{"compound": "TiGe2O6", "space_group": "P-31m, #162", "method": "r2SCAN", "formation energy [eV/atom]": -2.26}
{"compound": "Ba2LaTaO6", "space_group": "R-3, #148", "system": "(10-10) biaxial strain, ε = +2.4%", "method": "MACE-MPA-0 (machine-learned potential)", "volume [Å³/atom]": 16.9}
{"compound": "Mg2TiZn6", "space_group": "P6/mmm, #191", "method": "r2SCAN", "lattice constant a [Å]": 7.529, "lattice constant c [Å]": 2.883, "density [g/cm³]": 5.733, "mean distance to the nearest neighbour [Å]": 2.615}
{"compound": "Pb4CdSe5", "space_group": "R-3m, #166", "method": "r2SCAN", "formation energy [eV/atom]": -0.67}